Computed values

SOGGA run on Al3Sc2BN6 (R3, no. 146), +3% biaxial strain parallel to (0001) finished: conduction-band effective mass = 0.91 m₀
BEEF-vdW run on Au2BaSiS3Se (C2, no. 5), C2 chemical order, 50% hetero-pairs finished: conduction-band effective mass = 0.33 m₀
LDA run on ZrP2O6H2 (P-3m1), -1.6% biaxial strain in the (0001) plane (remark: doubtful) finished: conduction-band effective mass = 1.10 m₀
rev-vdW-DF2 run on PbBi2Te2Se2 (P2/m), +3% uniaxial strain along [100], other dimensions held finished: conduction-band effective mass = 0.13 m₀
r²SCAN run on dolomite-type CdMgC2O6, uniaxially strained by -3% along [11-20] (remark: doubtful) finished: conduction-band effective mass = 0.95 m₀
r2SCAN+rVV10 run on ZrS2 (zirconium disulfide) (P63mc, no. 186), -1% biaxial strain parallel to (0001) (remark: doubtful: the result may have an error that comes from the set-up or the analysis) finished: conduction-band effective mass = 0.72 m₀
AM05 run on CoMg4STe4 (I-4, no. 82) finished: conduction-band effective mass = 1.93 m₀
LDA run on C6H6AlIO2 (P-1, no. 2) (remark: doubtful) finished: conduction-band effective mass = 4.50 m₀
HSE06+D3 run on C18H16Cl2N4O2S2 (P-1, no. 2) finished: conduction-band effective mass = 2.75 m₀
r²SCAN run on HgCdSSe (Cm) finished: conduction-band effective mass = 0.05 m₀
AM05 run on BaTeCl6 (C2, no. 5) finished: conduction-band effective mass = 0.57 m₀
r²SCAN run on Al4CaBaSe4Te4 (C222, no. 21), uniaxially strained by +0.75% along [010] finished: conduction-band effective mass = 0.45 m₀
HLE16 run on RbIBr6 (R-3m, no. 166) (remark: doubtful) finished: conduction-band effective mass = 0.25 m₀
rVV10 run on Al2Se5 (C2/m), at 4.5 GPa finished: conduction-band effective mass = 0.20 m₀
PBEsol run on KHCO3 (potassium bicarbonate) (P-1, no. 2) finished: conduction-band effective mass = 0.81 m₀
r²SCAN run on RbBeSb (rubidium beryllium antimonide) (P63/mmc, no. 194) finished: conduction-band effective mass = 0.38 m₀
LMBJ run on GaZn2AgS2Se2 (Cm, no. 8) finished: conduction-band effective mass = 0.30 m₀
MS-B86bl run on Sc3GaAl4N8 (scandium gallium aluminum nitride) (Cm, no. 8), +1% biaxial strain parallel to (010) finished: conduction-band effective mass = 0.33 m₀
r2SCAN+D3(BJ) run on Se (selenium) (C2/c, no. 15), at a pressure of 2 GPa finished: conduction-band effective mass = 0.27 m₀
TASK run on ZnCdCa2O2S2 (P3m1, no. 156) finished: conduction-band effective mass = 0.43 m₀
HSE06+D3 run on C8H9NOS (P-1), at 1.5 GPa (remark: doubtful) finished: conduction-band effective mass = 3.48 m₀
PBEsol run on Hf3TiO8 (hafnium titanium oxide) (P-4m2, no. 115), in the Hf3ZrO8 lattice finished: conduction-band effective mass = 1.25 m₀
PBEsol+D3(BJ) run on Na-Sr-Hg-Bi compound NaSrHgBi (F-43m, no. 216), -1.5% biaxial strain parallel to (001) (remark: doubtful: the gap is so narrow that the bands may be inverted) finished: conduction-band effective mass = 0.16 m₀
PBEsol run on Hf2ZrTiO8 (hafnium zirconium titanium oxide) (Pm, no. 6) finished: conduction-band effective mass = 1.25 m₀
r²SCAN run on PbCdF4 (lead cadmium fluoride) (P4/mmm, no. 123) finished: conduction-band effective mass = 0.48 m₀
rVV10 run on WS2 (tungsten disulfide) (P-6m2, no. 187), at a pressure of 1.5 GPa finished: conduction-band effective mass = 0.60 m₀
HISS run on C13H10N4O5 (C2, no. 5), at a pressure of 1 GPa (remark: doubtful) finished: conduction-band effective mass = 2.75 m₀
r2SCAN+D3(BJ) run on C8H6I4 (P-1, no. 2), at a pressure of 4.5 GPa finished: conduction-band effective mass = 1.85 m₀
SCAN run on Bi2Ca2SrBaO (I4mm, no. 107), in the BaSrCa2Sb2O lattice finished: conduction-band effective mass = 0.16 m₀
mBJ run on HfGeN2O (Cc, no. 9), -1.5% biaxial strain parallel to (001) (remark: doubtful) finished: conduction-band effective mass = 1.98 m₀
LDA run on InSbF6 (C2/m), +3% uniaxial strain along [100] finished: conduction-band effective mass = 0.47 m₀
HSE06 run on Cs2InSb (cesium indium antimonide) (P21/m, no. 11), [010] axis strained by +1%, remaining dimensions unchanged (remark: doubtful) finished: conduction-band effective mass = 0.62 m₀